DFT results

HSE12s predicts that HfTa<sub>2</sub>Co<sub>4</sub>Ge<sub>2</sub>Si<sub>2</sub> in Immm (remark: doubtful: it includes the strain energy of another functional's geometry) has an enthalpy of mixing ΔH<sub>mix</sub> from the Immm end members Ta<sub>3</sub>Co<sub>4</sub>Ge<sub>2</sub>Si<sub>2</sub> and Hf<sub>3</sub>Co<sub>4</sub>Ge<sub>2</sub>Si<sub>2</sub> of -5.084 meV atom⁻¹.